Crystal	Symmetry	Case	Functional	Result
Co7Pt	Fm-3m	+1% biaxial strain in the (001) plane	rMGGAC	net spin moment 1.72 μB per atom
FeNbRu$_2$	P4/mmm	-	DFT (PBEsol)	minimum optical phonon frequency ω$_{min}$ at the Γ point (imaginary modes negative) 132.0 cm⁻¹